First-principles data

## Nb$_{4}$Ru$_{8}$LiIn$_{3}$ (space group Pm-3m, No. 221)
PBEsol results
formation energy: -0.19 eV per atom

## Cs2CdGeTe4 (space group I-42m), (100) surface, 9.0 Å film
HISS+SOC results
calculated band gap: 2.13 eV

## Pb$_{2}$Cd$_{6}$Se$_{4}$TeS$_{3}$ (space group Fmm2, No. 42)
PET-OMat-S (machine-learned potential) results
highest zone-centre vibration of the computed cell: 245.5 cm⁻¹

## TaRuRhGa(100) slab (space group I-4m2, No. 119), thickness t = 10.3 Å
HSE06 results
remark: doubtful: it includes the strain energy of another functional's geometry
surface energy: 2.72 J/m²

## LaY$_{2}$Cu(110) slab (space group P4/mmm, No. 123), thickness t = 9.9 Å
HSE06 results
density of states within about 0.2 eV of the Fermi level: 0.751 states/eV per atom

## SnSiGe2 (space group P-3m1), (10-10) surface, 10.7 Å film, hydrogen-capped
HSE06 results
calculated band gap: 0.90 eV

## AuCoF$_{6}$ (space group P-1, No. 2)
rVV10 results
bulk modulus: 30 GPa

## ScMoO$_{2}$(11-20) slab (space group R-3m, No. 166), thickness t = 7.6 Å
r2SCAN+rVV10 results
work function: 2.02 eV

## Ca$_{3}$PtGa$_{3}$Sn$_{2}$ (space group P-62m, No. 189)
PBEsol results
bulk modulus: 61 GPa

## K2CdO2 (space group Pbcn), (010) surface, 9.2 Å film
r2SCAN+D3(BJ)-ATM results
surface energy: 0.72 J/m²

## GdMnSi (space group P4/nmm, No. 129)
r2SCAN results
density of states within about 0.4 eV of the Fermi level: 0.655 states/eV per atom
spin polarisation near the Fermi level: -23.11 %
largest spin moment on one atom: 6.928 μB

## Sc$_{2}$Pt$_{4}$AlSi(010) slab (space group Amm2, No. 38), thickness t = 3.5 Å
HSE06 results
remark: doubtful
work function: 3.48 eV

## CuSn$_{4}$(101) slab (space group P4/nbm, No. 125), thickness t = 4.3 Å
LDA results
calculated band gap: 0.00 eV

## KIBr (space group C2/m, No. 12)
PBEsol results
density: 3.020 g/cm³
mean distance to the nearest neighbour: 3.028 Å
lattice constant a: 9.090 Å
lattice constant b: 5.071 Å
lattice constant c: 12.44 Å
mean distance from Br to its nearest neighbour: 2.707 Å

## InAlP$_{2}$ (space group Pm, No. 6), C-for-P substitution (C$_\text{P}$) (site 1 of 6), substituted fraction x = 1/12
vdW-DF3-opt1 results
substitution energy: 2.93 eV

## NbMnPt14 (space group P4/mmm), neutral Pt vacancy (site 2 of 5), 32-atom cell, from the pure elements
r2SCAN results
formation energy: 0.88 eV